adatom on Cu(111), reaction Cu* + 2 Htfac(g) → Cu(tfac)2(g) + H2(g) (tfac = trifluoroacetylacetonate) at the added Cu atom (originally bonded to 3 Cu), 1.37 nm² cell
functional: r²SCAN+rVV10
remark: not checked against measurements
energy change of the overall reaction per etched atom: 0.00 eV

β-silicon nitride, Ge–O defect pair (Ge_{Si}–O_{i}), charge -1, spin 1/2, about C1 symmetry, nucleus: O with 1 Si at 1.76 Å, part of the defect and with the most spin
functional: DFT-HSE06
remark: this charge is never the stable one
isotropic part of the ¹⁷O hyperfine tensor: -42.9 MHz
anisotropic part b of the ¹⁷O hyperfine interaction (A∥ = a_iso + 2b): -119 MHz
oxygen-17 quadrupole coupling constant (QCC): -12.0 MHz
η_EFG: 0.47
Voronoi spin population of the atom: 0.752 electrons
site-projected net spin of s character (PAW sphere): 0.011 electrons

CCCCC/Mo(110)
functional: rev-vdW-DF2
remark: this method missed its lab check
formation energy w.r.t. CH4(g) + H2(g): 5.71 eV

rutile TiO2 with 4 Ta_Ti + 1 V_Ti per 16 f.u., lowest arrangement found, stress-free, space group F222
functional: r²SCAN+rVV10
remark: not checked against measurements; the rutile cell can't hold a distortion that may lower it
effective co-ordination number of tantalum: 5.7
max. Ta displacement from ideal site: 0.20 Å
max. O displacement from ideal site: 0.16 Å

polar o-phase (Pca21) Hf0.5Zr0.5O2 (011) film with 12 layers of metal ions and vacuum on both sides, polar axis c, Hf and Zr in alternate planes, with 1 × (F⁻ added on the positive face and O replaced by F on the negative face) per 37 Å² cell
functional: r²SCAN+rVV10
remark: not checked against measurements
cation interlayer distance d_1,2, counted from the positive polar face: 1.394 Å
cation interlayer distance d_2,3, counted from the positive polar face: 1.975 Å
cation interlayer distance d_3,4, counted from the positive polar face: 1.729 Å
cation interlayer distance d_4,5, counted from the positive polar face: 1.825 Å
cation interlayer distance d_5,6, counted from the positive polar face: 1.762 Å
cation interlayer distance d_6,7, counted from the positive polar face: 1.803 Å

the reaction CH3C(CH)CH* → CH3CCH* + CH* on Al/Ir-terminated IrAl(110)
functional: r²SCAN+rVV10//rev-vdW-DF2
remark: not checked against measurements
reaction energy for separately adsorbed reactants and products: -0.11 eV

gas-phase reaction Te(NEtMe)2 + H2O → Te(NEtMe)(OH) + HNEtMe
functional: transition-state theory on CCSD(T)//PBE0-D3(BJ)
remark: not checked against measurements; the barrier from the reactants' complex may be much higher
log10 of the pseudo-first-order rate constant in s⁻¹ at 100 Pa of co-reactant and 200 °C: -2.0
log10 of the pseudo-first-order rate constant in s⁻¹ at 100 Pa of co-reactant and 300 °C: -1.2
log10 of the pseudo-first-order rate constant in s⁻¹ at 100 Pa of co-reactant and 400 °C: -0.7

polar orthorhombic hafnium oxide (space group Pca2_1), Ti–vacancy defect pair (Ti_{Hf}–V_{Hf}), in the lowest form on its migration path
functional: DFT-r2SCAN
remark: a rival form or path lies close; an unsure charge correction; not checked against measurements
relaxation volume ΔV_rel of the -4 charge state, Fermi energy at the valence band edge: 7.7 Å^3
relaxation volume at charge -4, Fermi level at the bottom of the conduction band: 0.6 Å^3

gas-phase reaction BH2(OEt) → BH2(OH) + C2H4
functional: PBE0-D3(BJ)
remark: not checked against measurements
enthalpy of activation, ΔH‡, at T = 298 K for one step: 258.9 kJ/mol
Δ‡S (one step, 298 K, 1 bar): 7 J/(mol K)

PF3* on the Ni-terminated δ-Ni2Si(100) surface (axes b < a < c)
functional: optB88-vdW//rev-vdW-DF2
remark: the same calculation in rev-vdW-DF2 missed its lab check
binding energy to the surface (negative if bound): -1.62 eV
formation energy referenced to gas-phase HF, PH3 and H2: -3.17 eV

gaseous RuS2, name: ruthenium disulfide
functional: ωB97M-V//ωB97X-D3(BJ)
remark: a ground state's spin is unsure
ruthenium 4d content of the orbital containing the added electron in the relaxed negative ion: 82 %
sulfur 3p content of the orbital containing the added electron in the relaxed negative ion: 12 %
ruthenium 5s content of the orbital containing the added electron in the relaxed negative ion: 4 %
√⟨r²⟩ of the excess-electron orbital at the anion's equilibrium structure: 1.3 Å

gaseous Mo(CO)2(PH3)⁻, doublet, anion of: dicarbonyl(phosphine)molybdenum
functional: ωB97X-D3(BJ)
zero point energy (ZPE): 1.214 eV

dissociative electron attachment to gas-phase AsH2(SH) forming SH⁻ and AsH2
functional: CCSD(T)//ωB97X-D3(BJ)
remark: not checked against measurements
0 K thermochemical limit for the reaction: 0.26 eV

the gas-phase dissociative electron attachment e⁻ + SnHMe → SnMe⁻ + H
functional: ωB97M-V//ωB97X-D3(BJ)
remark: not checked against measurements
0 K thermochemical limit for the reaction: 1.77 eV

acetone adsorbed on Si(100)-(2×1), with one Cl on each dimer atom, coverage 0.85 per nm², intact
functional: ωB97M-V//r²SCAN+rVV10
remark: not checked against measurements; at best metastable, as a reacted form is lower in r2SCAN+rVV10
ΔE_ads (negative means binding): -0.28 eV

cubic diamond (carbon), substitutional Ni dopant (Ni_{C}), charge +1, 1 unpaired electron, no free-carrier scattering, 1e20 defects/cm³
functional: r²SCAN + T-matrix and Boltzmann transport
remark: this method missed its lab check on dopants that give free carriers; leaves out scattering by the defect's spin or reorientation; rough, as its spin state depends on the k-points; rough, as a distortion around the defect is nearly unstable
reduction in lattice thermal conductivity at 300 K: 87 %
300 K thermal resistivity rise due to defects: 2.9 m K/kW

interstitial H in amorphous In-Ga-Zn oxide (In:Ga:Zn = 5:1:6), 162-atom sample no. 2
functional: r²SCAN + transition-state theory
remark: a learned potential made the glass; not checked against measurements
DH/DD at 100 °C: 2.2
DH/DD at 200 °C: 1.7
DH/DD at 300 °C: 1.5
DH/DD at 400 °C: 1.4

the gas-phase dissociative electron attachment e⁻ + SiF2(OH) → SiF(OH) + F⁻
functional: PBE0-D3(BJ)//ωB97X-D3(BJ)
remark: not checked against measurements
0 K thermochemical limit for the reaction: 1.30 eV

gaseous WO(OH), name: hydroxooxotungsten
functional: ωB97X-D3(BJ)
center-to-ligand d_min(W–O): 1.699 Å
longest W(center)–O(ligand) distance: 1.904 Å
O–W–O angle: 145 deg

one arsenic atom incorporated on the tungsten sublattice of tetragonal WSi2 at 5.1 Å below the silicon-terminated (112) face
functional: RPBE on rescaled rev-vdW-DF2 geometries
remark: the same calculation in rev-vdW-DF2 missed its lab check on pure metals
E_subst for As replacing W, with μ(As) = E(AsH3, gas) − (3/2)E(H2, gas) and μ(W) = E(solid W) per atom: 3.89 eV

Co(0001) with an adatom, reaction Co(PF3)* → Co(PF3)(g) at the added Co atom (originally bonded to 3 Co), 1.31 nm² cell
functional: RPBE//r²SCAN+rVV10
remark: not checked against measurements; a state may be metastable; another spin state is close in energy
etch product desorption energy: 2.93 eV

oxygen interstitial defect in amorphous In-Ga-Zn oxide of metal composition In:Ga:Zn = 2:3:1, at a site where it rests at charge 0 as a peroxide ion, with O bonded to Ga at 1.95 Å, In at 2.11 Å, and O bonded to Ga at 2.09 Å, In at 2.17 Å, In at 2.27 Å, Fermi level at the conduction band minimum, against ½O2
functional: HSE06 (relaxed in HSE06)
remark: a learned potential made the glass; not checked against measurements, and a related check on crystals missed; one site in one model; a lower form of another sort isn't counted
formation energy of the defect in the -1 charge state: 0.31 eV

(100) facet of δ-ZnCl2, reaction Zn(THF)* + 2 Cl* → Zn vacancy + ZnCl2(THF)(g) at a top Zn atom (originally bonded to 4 Cl), 1.82 nm² cell
functional: HSE06-D3(BJ)//r²SCAN+rVV10
remark: not checked against measurements
etch product desorption energy: 2.48 eV

aluminum replacing hafnium paired with a vacancy of oxygen at the 180-degree domain wall on (100) in polar orthorhombic (Pca21) Hf0.5Zr0.5O2, with the tetragonal pattern reversed and the polar layers in register, cations ordered in planes that alternate along c, charge +1, defect at (0, 0, 0) and (0.25, -0.25, -0.25) of the non-polar parent's cell, 3-fold O site, one defect per 51 Å² of wall
functional: r²SCAN on r²SCAN+rVV10 geometries
remark: not checked against measurements; the defect partly reverses its neighbours; the defect changes its form as the wall passes; a layer can be half reversed, so the wall's places are only nominal; the wall slides freely from some places; the wall is held partway through a step, so it depends on the defects' spacing; uncorrected for its images' field, which can attract the wall
defect-to-DW binding energy (positive means attraction): 1.215 eV

reaction NbBr5(g) + 2 SiCl4(g) + 13/2 H2(g) → NbSi2(s) + 5 HBr(g) + 8 HCl(g)
functional: ωB97M(2) with measured sublimation enthalpies and rev-vdW-DF2's formation energy of the solid
remark: the same calculation in ωB97M-V missed its lab check
298 K reaction enthalpy: 7.09 eV

lone Ti adatom on the Ru(0001)-(1×1)-H surface with H at the fcc sites, including any reaction with the surface
functional: r²SCAN+rVV10
remark: this method missed its lab check; it reacts with the surface, and a lower structure may well be missing
adsorption energy relative to the isolated gas-phase atom (positive = exothermic): 4.93 eV

amorphous SiO2 with a surface OH density of 4.1 nm⁻², intact adsorbed tBuCOOH, coverage 0.69 per nm²
functional: r²SCAN on r²SCAN+rVV10 geometries
remark: one small patch, and a learned potential made the glass; the surface is metastable, as it has a lower form
adsorbate-induced vacuum level shift relative to the adsorbate-free surface: 0.09 eV

the gas-phase dissociation Mo(SiMe3)F5 → Mo(SiMe3)F4 + F
functional: ωB97M-V//ωB97X-D3(BJ)
remark: not checked against measurements; the neutral has a lower form
dissociation energy at 0 K: 3.63 eV

4-layer stack of H-MoTe2 in AbA CaC BcB CbC stacking, sites lettered from the bottom, anions in capitals
functional: r²SCAN+rVV10
remark: not checked against measurements
absolute Γ-point VBM position (referenced to the vacuum above): -4.955 eV
layer-resolved VBM weight (layer 1, numbered bottom to top): 22 %
layer-resolved VBM weight (layer 2, numbered bottom to top): 51 %
layer-resolved VBM weight (layer 3, numbered bottom to top): 24 %
layer-resolved VBM weight (layer 4, numbered bottom to top): 4 %
conduction-band minimum (CBM) located 0.60 of the way from Γ to K, measured from the upper-surface vacuum level: -3.958 eV

the reaction H2O* → OH* + H* on Si-terminated tetragonal MoSi2(112) precovered with 12.1 O per nm², 1.24 nm² cell
functional: harmonic transition-state theory on r²SCAN+rVV10//rev-vdW-DF2
remark: the same calculation in rev-vdW-DF2 missed its lab check on clean surfaces' barriers; the surface itself rearranges; the layer rearranges into a higher form than its reference, and a lower one may exist; the layer has a lower arrangement that the search missed; may include a further rebuilding of the surface
lg(k_rev/s⁻¹) at 300 °C, site-normalised, unit coverages: -3.1

gaseous SnCl3(NSi2H6)⁻, doublet, anion of: trichloro(disilylamido)tin
functional: ωB97X-D3(BJ)
center-to-ligand d_min(Sn–Cl): 2.391 Å
longest Sn(center)–Cl(ligand) distance: 2.496 Å
Sn–N distance: 2.050 Å
smallest chlorine–tin–chlorine angle: 101 deg
largest ∠Cl–Sn–Cl: 154 deg
minimum bond angle θ(Cl–Sn–N): 93 deg

ZrO2 in the tetragonal P42/nmc structure with Sc replacing 6.25% of the cations, charge-balanced by vacancies on 1.56% of the O sites, clamped to the polar phase's (111) plane at +1% biaxial strain, in its own lowest orientation, one quasi-random Zr30Sc2O63 cell
functional: r²SCAN+rVV10
ECN(Sc): 5.7
average first-shell bond length of Sc: 2.124 Å
ECN(Zr): 6.6
average first-shell bond length of Zr: 2.154 Å
ECN(O): 3.3
average first-shell bond length of O: 2.153 Å